Computed values

amorphous In-Ga-O with In:Ga = 2:1, O atom (neighbours Ga at 2.00 Å (which has 5 O), In at 2.03 Å (5 O), In at 2.22 Å (6 O); 2.71 Å from the defect) at an O vacancy (charge 0; the missing O was bonded to 2 In and 1 Ga; nearest metals In at 1.7 Å, Ga at 1.9 Å, In at 2.4 Å, In at 3.4 Å and In at 3.4 Å)
functional: r²SCAN with half a core hole
remark: such values missed their lab check; a learned potential made the glass; it may ionize in a larger cell
shift of the onset of the O K-edge absorption (relative to the same atom without the defect): -0.72 eV
shift of the centroid of the O K-edge absorption (relative to the same atom without the defect): -0.28 eV

amorphous Ga-Zn-O with Ga:Zn = 1:2, O atom (neighbours Ga at 1.89 Å (which has 4 O), Zn at 2.00 Å (4 O), Zn at 2.04 Å (3 O), Zn at 2.11 Å (5 O); 2.8 Å from the defect) at an O vacancy (charge +2; the missing O was bonded to 1 Ga and 3 Zn; nearest metals Zn at 2.1 Å, Zn at 2.3 Å, Zn at 2.5 Å, Ga at 3.1 Å and Zn at 3.3 Å)
functional: r²SCAN with a full core hole
remark: such values missed their lab check; a learned potential made the glass; includes a lasting rearrangement of the glass
shift of the onset of the O K-edge absorption (relative to the same atom without the defect): 0.10 eV
shift of the centroid of the O K-edge absorption (relative to the same atom without the defect): 0.34 eV

amorphous In-Ga-Zn oxide (In:Ga:Zn = 3:1:1), O atom (neighbours Ga at 1.90 Å (which has 4 O), In at 2.15 Å (5 O), In at 2.32 Å (6 O), In at 2.32 Å (6 O); 2.04 Å from the defect) at an O vacancy (charge +2; the missing O was bonded to 2 In and 1 Ga; nearest metals Ga at 1.8 Å, In at 2.0 Å, In at 2.5 Å, In at 3.4 Å and Zn at 3.5 Å)
functional: LAK with a full core hole on r²SCAN geometries
remark: such values missed their lab check; a learned potential made the glass; includes a lasting rearrangement of the glass
shift of the onset of the O K-edge absorption (relative to the same atom without the defect): 0.46 eV
shift of the centroid of the O K-edge absorption (relative to the same atom without the defect): -0.07 eV

amorphous In-Ga-Zn-O (In:Ga:Zn = 1:4:1), O atom (of a hydroxyl; neighbours Ga at 1.93 Å (which has 4 O), In at 2.21 Å (5 O); H at 0.974 Å; 0.97 Å from the defect) at interstitial H (charge +1; as a hydroxyl; nearest metals Ga at 2.4 Å, Ga at 2.6 Å, In at 2.6 Å, Zn at 2.8 Å and In at 3.3 Å)
functional: LAK with a full core hole on r²SCAN geometries
remark: such values missed their lab check; a learned potential made the glass; includes a lasting rearrangement of the glass
shift of the onset of the O K-edge absorption (relative to the same atom without the defect): 1.98 eV
shift of the centroid of the O K-edge absorption (relative to the same atom without the defect): 0.88 eV

amorphous In-Zn-O with In:Zn = 1:2, O atom (of a hydroxyl; neighbours Zn at 2.05 Å (which has 4 O), Zn at 2.10 Å (5 O), In at 2.30 Å (6 O); H at 0.969 Å; 0.97 Å from the defect) at interstitial H (charge +1; as a hydroxyl; nearest metals Zn at 2.4 Å, Zn at 2.5 Å, Zn at 2.6 Å, Zn at 2.7 Å and In at 2.7 Å)
functional: r²SCAN with a full core hole
remark: such values missed their lab check; a learned potential made the glass
shift of the onset of the O K-edge absorption (relative to the same atom without the defect): 1.84 eV
shift of the centroid of the O K-edge absorption (relative to the same atom without the defect): 0.91 eV

amorphous form of In2O3, O atom (of those within 4 Å) whose 1s level changes most at an O vacancy (charge 0)
functional: r²SCAN with a full core hole
remark: such values missed their lab check; a learned potential made the glass; most sites may ionize in a larger cell; some sites aren't minima in HSE06; some sites include a lasting rearrangement of the glass
shift of the onset of the O K-edge absorption (relative to the same atom without the defect, mean over 21 sites): -0.29 eV
shift of the onset of the O K-edge absorption (relative to the same atom without the defect, lowest of 21 sites): -0.80 eV
shift of the onset of the O K-edge absorption (relative to the same atom without the defect, highest of 21 sites): 0.35 eV
scatter (1σ) of the shift of the onset of the O K-edge absorption (over 21 sites): 0.30 eV
shift of the onset of the O K-edge absorption (relative to the same atom without the defect, mean over the 8 sites where it's bonded to 3 In): -0.32 eV
shift of the onset of the O K-edge absorption (relative to the same atom without the defect, mean over the 13 sites where it's bonded to 4 In): -0.28 eV

amorphous In-Ga-Zn-O (In:Ga:Zn = 2:1:3), O atom (of a hydroxyl; neighbours Zn at 2.01 Å (which has 4 O), Zn at 2.02 Å (4 O), Zn at 2.04 Å (4 O); H at 0.979 Å; 0.98 Å from the defect) at interstitial H (charge +1; as a hydroxyl; nearest metals Zn at 2.5 Å, Zn at 2.5 Å, In at 2.7 Å, Zn at 2.7 Å and In at 3.0 Å)
functional: r²SCAN with a full core hole
remark: such values missed their lab check; a learned potential made the glass
shift of the onset of the O K-edge absorption (relative to the same atom without the defect): 2.54 eV
shift of the centroid of the O K-edge absorption (relative to the same atom without the defect): 0.99 eV

amorphous In-Zn-O with In:Zn = 5:1, O atom (neighbours Zn at 2.00 Å (which has 5 O), In at 2.09 Å (6 O), In at 2.12 Å (6 O); 2.66 Å from the defect) at an O vacancy (charge +2; the missing O was bonded to 4 In; nearest metals In at 2.0 Å, In at 2.5 Å, In at 2.9 Å, In at 3.0 Å and Zn at 3.2 Å)
functional: LAK with a full core hole on r²SCAN geometries
remark: such values missed their lab check; a learned potential made the glass; includes a lasting rearrangement of the glass
shift of the onset of the O K-edge absorption (relative to the same atom without the defect): -0.37 eV
shift of the centroid of the O K-edge absorption (relative to the same atom without the defect): -0.07 eV